Formula & Case & Method & Remark & ¹⁷O quadrupole coupling constant (C_Q) [MHz] \\
\hline
amorphous In-Ga-O with In:Ga = 1:5 & O atom (bonded to 3 Ga at 1.84 to 2.00 Å), defect-free, quenched sample 2 & HSE06 on r2SCAN geometries & such values missed their lab check; a learned potential made the glass; the sign means little, as η is near 1 & 3.86 \\